When the (110) facet of Ti<sub>4</sub>CoZn<sub>3</sub> [No. 123] (6.4 Å slab) is calculated with DFT (PBEsol), the specific surface energy is 2.00 J/m2. We ran hybrid DFT (HSE06) on Se substituting for O (site 1 of 3) in HfAsO4F [C2/m] (1 in 16) and found that its unit-cell edge length a is 8.707 Å, its unit-cell parameter b is 6.655 Å, its c-axis lattice parameter is 6.843 Å, its avg. dopant–NN distance is 2.220 Å and its lattice volume change on a per-atom basis is 4.666 %. We ran r2SCAN+D3(BJ)-ATM on Cu4Zn2Sn2TeS5Se2 [P1] (close pair) and found that its calculated width of the largest electronic gap close to E<sub>F</sub> is 0.217 eV and its calculated gap between the highest occupied and lowest unoccupied levels is 0.217 eV. When the (100) facet of VNbO<sub>4</sub> [No. 35] (9.9 Å slab) is calculated with hybrid DFT (HSE06), the calculated E<sub>gap</sub> is 0.00 eV. We ran DFT (LDA) on MnCo<sub>5</sub> [No. 123] (remark: doubtful) and found that its net spin moment is 0.79 μ_B/atom. We ran DFT (r2SCAN) on neutral H<sub>i</sub> in Mg<sub>8</sub>LaZn<sub>4</sub> [No. 139] (cell size N<sub>atoms</sub> = 52) (remark: doubtful) and found that its electronic DOS in a window of about ±0.4 eV centered on the Fermi energy is 0.299 states/eV per atom. We ran AM05 on the (100) facet of Cd<sub>2</sub>Zn<sub>3</sub>S<sub>4</sub>Se [No. 119] (5.9 Å slab) (remark: doubtful: it includes the strain energy of another functional's geometry) and found that its specific surface energy is 0.50 J/m2. When TaPtAl [F-43m] is calculated with hybrid DFT (HSE06), the calculated E<sub>gap</sub> is 1.21 eV. When S<sub>Te</sub> (site 2 of 7) in Sn<sub>3</sub>Ge<sub>5</sub>SeTe<sub>7</sub> [No. 1] (substitution level 1/14) is calculated with DFT (r2SCAN), the calculated width of the largest electronic gap close to E<sub>F</sub> is 0.366 eV and the calculated gap between the highest occupied and lowest unoccupied levels is 0.366 eV. We ran DD-RSH-CAM on Sn<sub>B</sub> in tetragonal KBH<sub>4</sub> (substitution level 1/8) and found that its calculated width of the largest electronic gap close to E<sub>F</sub> is 3.606 eV, its calculated gap between the highest occupied and lowest unoccupied levels is 2.900 eV, its total magnetic moment per cell is 1 μB and its largest local magnetic moment (spin contribution) is 0.036 μB. When Zn<sub>Nb</sub> (12-fold site) in Nb<sub>5</sub>Te<sub>4</sub> [No. 87] (substitution level 1/25) is calculated with hybrid DFT (HSE06), the energy of substitution is 1.67 eV. When TlGaSe2 [I4/mcm] is calculated with r2SCAN+rVV10, the G<sub>VRH</sub> is 16.14 GPa, the Hill Young's modulus E<sub>H</sub> is 41.94 GPa, the c<sub>11</sub> is 51.29 GPa, the c<sub>12</sub> is 20.46 GPa, the c<sub>13</sub> is 20.25 GPa and the c<sub>33</sub> is 102.0 GPa. We ran PET-MAD-S 1.6 (machine-learned potential) on the (010) facet of La<sub>2</sub>PtGa [No. 11] (10.8 Å slab) and found that its specific surface energy is 0.98 J/m2. When a neutral Al vacancy (next to 2 As and 2 P) in Al2PAs [C2] (36-atom cell) is calculated with DFT (r2SCAN) (remark: doubtful: the cell, or its vacuum, may be too small for this result), the total magnetic moment per cell is 0.999 μB and the largest local magnetic moment (spin contribution) is 0.289 μB. We ran hybrid DFT (HSE06) on Te<sub>Se</sub> in MgZn<sub>5</sub>S<sub>5</sub>Se [No. 156] (substitution level 1/4) (remark: doubtful: it includes the strain energy of another functional's geometry) and found that its energy of substitution is 0.93 eV. When BaIr<sub>2</sub> [No. 212] is calculated with DFT (r2SCAN), the electronic DOS in a window of about ±0.4 eV centered on the Fermi energy is 0.590 states/eV per atom. When the (11-20) surface of Zr2TiN [P63/mmc] (6.3 Å film) is calculated with hybrid DFT (HSE06), the E<sub>vac</sub> − E<sub>F</sub> is 2.99 eV. When neutral V<sub>Hg</sub> in Ba<sub>2</sub>HgSb<sub>2</sub> [No. 36] (30 atoms per supercell, pure elements as reference) is calculated with hybrid DFT (HSE06) (remark: doubtful: it includes the strain energy of another functional's geometry), the E<sub>form</sub> is 2.04 eV. When NbWGe<sub>4</sub> [No. 12] is calculated with DFT (PBEsol), the formation energy per atom is -0.23 eV atom⁻¹. When Ti<sub>5</sub>InGa<sub>2</sub> [No. 140] is calculated with DFT (LDA), the electronic DOS in a window of about ±0.4 eV centered on the Fermi energy is 1.311 states/eV per atom. When CoSb2O3Br2 [P-1] is calculated with rVV10 (remark: not the ground state), the largest local magnetic moment (spin contribution) is 2.447 μB. When neutral V<sub>Ge</sub> (site 1 of 4) in Sn<sub>3</sub>Ge<sub>4</sub>Si<sub>5</sub> [No. 1] (24 atoms per supercell, pure elements as reference) is calculated with DFT (r2SCAN), the E<sub>form</sub> is 1.68 eV. When Ni<sub>Bi</sub> (site 2 of 2) in triclinic BiTaO<sub>4</sub> (doped with 12.5% nickel) is calculated with DFT (r2SCAN), the total magnetic moment per cell is 1 μB and the largest local magnetic moment (spin contribution) is 0.777 μB. We ran DFT (PBEsol) on K<sub>2</sub>HOBr [No. 11] and found that its formation energy per atom is -1.57 eV atom⁻¹. We ran r2SCAN+D3(BJ) on Br<sub>Te</sub> (site 3 of 3) in ZrTe<sub>3</sub> [No. 11] (substitution level 1/24) (remark: doubtful) and found that its electronic DOS in a window of about ±0.4 eV centered on the Fermi energy is 0.243 states/eV per atom. We ran DFT (PBEsol) on a two-dimensional crystal of MnPSe<sub>4</sub> [No. 12] (2L) and found that its electronic DOS in a window of about ±0.2 eV centered on the Fermi energy is 0.242 states/eV per atom, its degree of spin polarisation around E<sub>F</sub> is -3.63 % and its largest local magnetic moment (spin contribution) is 2.593 μB. We ran r2SCAN+rVV10 on Mo substituting for Sb (3-fold site) in Sb2AsS2 [C2/m] (1 in 12) and found that its energy of substitution is 1.32 eV. When the (010) facet of CsAsH<sub>2</sub> [No. 8] (5.9 Å slab) is calculated with DFT (r2SCAN), the E<sub>vac</sub> − E<sub>CBM</sub> is 1.27 eV. We ran DFT (r2SCAN) on a neutral Ni vacancy (next to 4 Si) in PtNi3Si5 [P3m1] (36-atom cell) and found that its electronic DOS in a window of about ±0.4 eV centered on the Fermi energy is 0.265 states/eV per atom. We ran DD-r2SCANH on neutral V<sub>As</sub> (site 2 of 4) in Ga<sub>5</sub>AlAs<sub>4</sub>Sb<sub>2</sub> [No. 25] (cell size N<sub>atoms</sub> = 24) (remark: doubtful) and found that its total magnetic moment per cell is 0.000 μB and its largest local magnetic moment (spin contribution) is 0.000 μB. We ran hybrid DFT (HSE06) on rutile MgF2 [P42/mnm] and found that its unit-cell edge length a is 4.641 Å, its c-axis lattice parameter is 3.054 Å, its density is 3.145 g/cm3, its mean nearest-neighbour distance is 1.992 Å and its average bond length from Mg to its 6 closest atoms is 1.997 Å. Measurements on it find a = 4.64, c = 3.06 Å (rutile) and a density of 3.17 g/cm³ (ceramic, hot-pressed). We ran DFT (PBEsol) on Pt<sub>2</sub>Pd<sub>8</sub>Sn [No. 12] and found that its lowest zone-center optical phonon frequency (negative if imaginary) is 89.92 1/cm.